Y2Te5 [Cmcm] by r2SCAN+D4 → bulk modulus 47 GPa
Hg2Ge2AsP3 [C2] by r²SCAN → bulk modulus 71 GPa
ScCrO4 [Cmm2] by r2SCAN+U → bulk modulus 149 GPa
Hf3Al3N [Fd-3m] by r²SCAN → bulk modulus 153 GPa
NbO2 [P21/c] by r2SCAN+rVV10 → bulk modulus 234 GPa [measured: NbO2 (phase not stated): bulk modulus 236 GPa (298 K, adiabatic)]
delafossite LaCuO2 [R-3m] by r²SCAN → bulk modulus 108 GPa [measured: bulk modulus 154 GPa (delafossite, rhombohedral, powder, high-pressure XRD)]
Sr3Al2Si2 [Immm] by GGA-PBEsol → bulk modulus 46 GPa
W3MnB4 [Pmm2] by r²SCAN → bulk modulus 318 GPa
Ti6O [P-31m] by r²SCAN → bulk modulus 142 GPa
BiMg2InN4 [Pmn21] by r²SCAN → bulk modulus 120 GPa
PbFCl-type LaSF by r²SCAN → bulk modulus 99 GPa
Sn2Te5 [R-3m] by r²SCAN → bulk modulus 46 GPa
thorium brannerite (ThTi2O6) by r²SCAN → bulk modulus 161 GPa
ZnBeO2 [I-42d] by r2SCAN+rVV10 → bulk modulus 186 GPa
PrRu2SiC [Cmcm] by r²SCAN → bulk modulus 184 GPa
rocksalt NbC [Fm-3m] by r2SCAN+rVV10 → bulk modulus 317 GPa [measured: bulk modulus 320 GPa (298 K, isothermal)]